Computed values

formula; symmetry; system; method; remark; ionization energy [eV]
YScAl2N4; R3m, rhombohedral; (11-20) surface plane, 4.7 Å thick film; hybrid DFT (HSE06); -; 4.23
MnCr2O8; P-3, trigonal; two-dimensional crystal, 2L; r2SCAN+rVV10; -; 8.97
Sn3Ge2S2Se8; Cm, monoclinic; two-dimensional crystal, 1L; r2SCAN+rVV10; doubtful; 6.18
germanium(II) telluride; -; two-dimensional crystal; HISS+SOC; doubtful; 5.74
Pb4SnS4Te; R3m; (11-20) surface, 4.2 Å film; rSCAN; -; 4.73
Fr2RbNbTe4; I-42m, tetragonal; (100) surface plane, 18.4 Å thick film; DFT-PBEsol; doubtful: the cells may differ in a second way, such as a distortion that only some of them made, so their differences needn't come from the stated change; 4.84
Pb3CdS4; Imm2; (100) surface, 4.1 Å film; HSE12+SOC; -; 5.71
CdSiPAs; Cc, monoclinic; (010) surface plane, 8.1 Å thick film; PBEsol+D3; -; 5.20